First-principles data

| Formula | Symmetry | Case | Functional | Computed bandgap energy [eV] | measured |
|---|---|---|---|---|---|
| Ag2CoGeSe4 | Pmn21 | spins 90° spiral | GGA-PBEsol | 0.0 | - |
| YCo2NiGa4 | R-3m | - | HISS | 0.0 | - |
| Y4Ag2ZnGa | R-3m | - | HSE | 0.0 | - |
| PdTe2 | P-3m1 | +2.25% shear strain between [0001] and [1-100] | OFR2 | 0.0 | unstrained PdTe2 (C6, P-3m1): band gap 0 eV (a metal, no gap) |
| Si4AsN3O2 | P1 | P1 order with 46% unlike pairs | HSE12 | 4.8 | - |
| Co6Al5Ga3 | Pm | Pm order with 58% unlike pairs | HSE | 0.0 | - |
| Ti4SnC2Se | P-6m2 | - | rev-vdW-DF2 | 0.0 | - |
| NiPt3 | P4/nmm | - | PBEsol+DMFT | 0.0 | - |